At the PBE0 level, BaScAuS3 in Cmcm, #63 shows a calculated widest band gap in the vicinity of the Fermi level of 2.765 eV and a calculated energy gap between occupied and unoccupied states of 2.765 eV. According to DD-PBE0, Sr3MoO6 in P2_1/c, #14 has a calculated widest band gap in the vicinity of the Fermi level of 4.448 eV and a calculated energy gap between occupied and unoccupied states of 4.448 eV.